## Er4CdS2 (Cmcm)
DFT-r2SCAN results
remark: 4f moments left out
net moment: 0.0 μB per atom